{"compound": "rock salt AlN with Be on 8.33% of the cation sites and Ge on 8.33% of the cation sites", "system": "stress-free, one quasi-random Al40Be4Ge4N48 cell", "method": "r²SCAN+rVV10", "average effective coordination number of N": 5.7, "mean bond length of nitrogen atoms [angstrom]": 2.001}